| crystal | space group | system | method | remark | result |
|---|---|---|---|---|---|
| intermetallic Ba2SrBi2 | P-3m1, #164 | - | r2SCAN meta-GGA | - | harmonic average of the effective mass of holes over crystal directions 0.226 mₑ; shear modulus (VRH average) 10.89 GPa; E_VRH 28.67 GPa; elastic constant C11 42.12 GPa; elastic constant C12 23.75 GPa; elastic constant C13 17.12 GPa |
| lithium lutetium telluride LiLuTe2 | R-3m, #166 | - | r2SCAN meta-GGA | - | harmonic average of the effective mass of holes over crystal directions 0.343 mₑ |
| HfSi3Ge3C7 | Cm | - | DFT (PBEsol) | doubtful | harmonic average of the effective mass of holes over crystal directions 0.589 mₑ |
| CdBe2HgTe4 | I-4 | - | DFT (PBEsol) | - | harmonic average of the effective mass of holes over crystal directions 0.294 mₑ; shear modulus (VRH average) 24.09 GPa; E_VRH 62.30 GPa; elastic constant C11 74.09 GPa; elastic constant C12 40.57 GPa; elastic constant C13 39.07 GPa |
| AlAsS4 | I-4, #82 | - | DFT (PBEsol) | doubtful | harmonic average of the effective mass of holes over crystal directions 1.185 mₑ |
| rubidium cadmium indium chloride RbCdInCl6 | P312, #149 | - | r2SCAN+SOC | doubtful | harmonic average of the effective mass of holes over crystal directions 5.219 mₑ |
| Mg2Ba2AsPH2 | P31m, #157 | - | GLLB-SC | - | harmonic average of the effective mass of holes over crystal directions 0.728 mₑ |
| Ba3NF3 | P21/m, #11 | - | DFT (PBEsol) | - | harmonic average of the effective mass of holes over crystal directions 2.725 mₑ; shear modulus (VRH average) 20.73 GPa; E_VRH 54.18 GPa; ν_H 0.306; polycrystalline longitudinal sound velocity 3.792 km/s |
| SrSiAs2O8 | C2/m, #12 | - | r2SCAN+D4 | doubtful | harmonic average of the effective mass of holes over crystal directions 1.996 mₑ |
| Li3K2CsSe3O12 | Imm2, #44 | - | r2SCAN+D3(BJ)-ATM | doubtful | harmonic average of the effective mass of holes over crystal directions 2.674 mₑ |
| tin zinc oxide Sn3ZnO4 | Amm2, #38 | sheet, 2L | rVV10 | - | harmonic average of the effective mass of holes over crystal directions 1.259 mₑ |
| potassium lithium hafnium selenide K2Li2HfSe4 | C2/m, #12 | - | r2SCAN+rVV10+SOC | doubtful | harmonic average of the effective mass of holes over crystal directions 0.568 mₑ |
| Fe2Si7GeAs3P5 | P1, #1 | - | DFT (PBEsol) | - | harmonic average of the effective mass of holes over crystal directions 2.199 mₑ; median optical excitation energy 3.420 eV; ΔE_mix vs. P1 Fe2Si8As3P5 and P1 Fe2Ge8As3P5 5.964 meV/atom |
| AgAuN2O6 | P2 | - | DFT (PBEsol) | doubtful | harmonic average of the effective mass of holes over crystal directions 1.756 mₑ |
| VMoReSe5Te | Cm, #8 | - | rev-vdW-DF2 | - | harmonic average of the effective mass of holes over crystal directions 1.904 mₑ; ΔE_mix vs. Cm Mo2VSe5Te and Cm Re2VSe5Te -40.78 meV/atom |
| H4MnS2Cl2 | C2/m, #12 | - | r2SCAN+D3(BJ) | doubtful | harmonic average of the effective mass of holes over crystal directions 1.824 mₑ |
| In2CaTe2S2 | C2, #5 | - | DFT (PBEsol) | - | harmonic average of the effective mass of holes over crystal directions 1.182 mₑ |
| Ga2TeSe2 | P1, #1 | - | r2SCAN meta-GGA | - | harmonic average of the effective mass of holes over crystal directions 0.366 mₑ; ΔE_mix vs. Cc Ga2Se3 and Cc Ga2Te3 9.314 meV/atom |
| LiTaIrAl | F-43m | - | r2SCAN+SOC | - | harmonic average of the effective mass of holes over crystal directions 0.297 mₑ |
| RuSbAs | P21/c, #14 | - | r2SCAN meta-GGA | - | harmonic average of the effective mass of holes over crystal directions 0.572 mₑ |
| vanadium tin oxide VSn2O6 | C2/m, #12 | - | r2SCAN meta-GGA | - | harmonic average of the effective mass of holes over crystal directions 2.232 mₑ; shear modulus (VRH average) 63.15 GPa; E_VRH 166.2 GPa; highest spin magnetic moment among all atomic sites 0.881 μ_B; ΔE_mix vs. C2/m SnO2 and C2/m VO2 37.21 meV/atom; ν_H 0.316 |
| CdLi2SiS4 | I-4, #82 | - | HISS | doubtful | harmonic average of the effective mass of holes over crystal directions 1.448 mₑ |
| CsAu2As | Cmcm | - | r2SCAN meta-GGA | - | harmonic average of the effective mass of holes over crystal directions 0.601 mₑ |
| Li3Na2SbO5 | Cm, #8 | - | r2SCAN meta-GGA | doubtful | harmonic average of the effective mass of holes over crystal directions 3.399 mₑ |